Computed values

crystal	symmetry	method	result
tetragonal Pd5Au4In	No. 123	r2SCAN meta-GGA	formation enthalpy -0.24 eV/atom
cubic Hf3Ta3N	No. 227	r2SCAN meta-GGA	ε2^inter(0.5 eV) 112; ε2^inter(0.75 eV) 64; ε2^inter(1 eV) 43; ε2^inter(1.25 eV) 40; ε2^inter(1.5 eV) 24; ε2^inter(2 eV) 20
tetragonal SrRh2SnAs	No. 129	r2SCAN meta-GGA	plasma energy ħω_p 3.68 eV; √⟨v_F²⟩ 4.04 ×10⁵ m/s; bulk resistivity × electron mean free path 15.6 ×10⁻¹⁶ Ω m²; minimum plasma frequency 2.78 eV; max. plasma freq. 4.05 eV; figure of merit ρλ along the optimal transport axis 13.0 ×10⁻¹⁶ Ω m²
cubic NiZn7	No. 225	r2SCAN meta-GGA	spectral reflectance R(λ) at 450 nm 63 %; spectral reflectance R(λ) at 550 nm 64 %; spectral reflectance R(λ) at 633 nm 72 %; spectral reflectance R(λ) at 650 nm 73 %
triclinic Dy2Te5O13	No. 2	r2SCAN+rVV10	Bader volume averaged over Dy sites 13.1 Å^3; Bader volume averaged over Te sites 17.7 Å^3; Bader volume averaged over O sites 14.3 Å^3
hexagonal ordered V2Sn0.5Ge0.5N	No. 187	r2SCAN meta-GGA	ε2^inter(0.5 eV) 32; ε2^inter(0.75 eV) 49; ε2^inter(1 eV) 50; ε2^inter(1.25 eV) 31; ε2^inter(1.5 eV) 25; ε2^inter(2 eV) 16
tetragonal MnPd4Pt4	No. 139	r2SCAN meta-GGA	electronic density of states at the Fermi level N(EF) 0.99 per eV per atom
Ba12Pd6In	Im-3	r2SCAN meta-GGA	net magnetic moment μ 0.16 Bohr magnetons per atom
Zr2AuZn	Amm2	r2SCAN meta-GGA	bare conduction-electron plasma energy Ep 3.59 eV; minimum unscreened plasma energy over polarizations 2.40 eV; lowest bulk plasmon energy 14.32 eV; plasmonic FOM (−Re ε/Im ε) at 633 nm 0.18; solar absorptance αs (opaque) 43 %; luminous transmittance of a 10 nm thick film 31 %
tetragonal Sc2Rh5ZnGe2	No. 127	r2SCAN meta-GGA	ε2^inter(0.5 eV) 73; ε2^inter(0.75 eV) 55; ε2^inter(1 eV) 39; ε2^inter(1.25 eV) 36; ε2^inter(1.5 eV) 28; ε2^inter(2 eV) 19
Tl3Ac2PuS6	C2/m	r2SCAN+rVV10 shifted to the HSE06 gap	long-wavelength refractive index 2.31; clamped-ion dielectric permittivity ε(∞) 5.35; 589 nm refractive index 2.40; long-wavelength Δn 0.027; Δn(589 nm) 0.035; Abbe number 21
monoclinic C12H15N7O2	No. 11	r2SCAN+rVV10	distance between the nearest hydrogen and nitrogen atoms 1.01 Å; distance between the nearest carbon and hydrogen atoms 1.08 Å; distance between the nearest carbon and oxygen atoms 1.23 Å; distance between the nearest carbon and nitrogen atoms 1.32 Å; distance between nearest carbon atoms 1.36 Å
rhombohedral TaCo2Ni	No. 166	r2SCAN meta-GGA	saturation magnetization 0.24 T; degree of spin polarisation at the Fermi energy -68 %
ZrF4·3H2O	P-1	r2SCAN+rVV10	K0 40 GPa
tetragonal CaNi2GeSi	No. 107	r2SCAN meta-GGA	electronic density of states at the Fermi level N(EF) 0.56 per eV per atom
tetragonal RuBi4Cl2	No. 87	r2SCAN+rVV10	Bader partial charge averaged over Ru sites -0.58 e; Bader partial charge averaged over Bi sites 0.48 e; Bader partial charge averaged over Cl sites -0.67 e